clean Si(001)-2×1, band of the twist of SiH2 bonded to Ge and Si (mixed with the rock of SiH3 bonded to Si; one mode per cell) at the reacting site after the step Si2H6(g) → Si2H5* + H* (at neighbouring atoms of two dimers in one row (bare Si and bare Ge)), 2.4 nm² cell by r2SCAN+rVV10 (remark: the product may have lower forms) => harmonic frequency 669 cm⁻¹, harmonic vibrational frequency upon H-to-D isotopic substitution 490 cm⁻¹